Calculated properties

| Crystal | Symmetry | Case | expt. | Method | Result |
|---|---|---|---|---|---|
| NaAgSi2O3Se2 | P2 | - | - | r2SCAN | incompressibility 29 GPa |
| Nb₂Mn₂FeSi | Cmcm, #63 | - | - | r2SCAN | incompressibility 170 GPa |
| Rb₂Nb₄₀Sb₁₁Te₄I₂ | Imm2, #44 | - | - | r²SCAN+rVV10 | formation energy -0.4 eV per atom |
| ordered AlSb₀.₅P₀.₅ | I-42d, #122 | - | - | r2SCAN | formation energy -0.5 eV per atom |
| La₂Co₅Ga₂(01-18) slab | R-3m, #166 | - | - | r2SCAN | surface energy 1.3 J m-2 |
| Be2SbI | Pna21 | - | - | r2SCAN | shear modulus G 29 GPa; Young's modulus 69 GPa |
| Zn2TeSe | R3m | - | ZnSe0.5Te0.5 (alloy, F-43m): band gap 2.3 eV | HSE06 | calculated E_g 1.6 eV |
| PdPtBi₂(11-20) slab | P-3m1, #164 | sites: 2 | - | RPA, on RPBE's structures | E_ads^RPA(CO) -0.77 eV |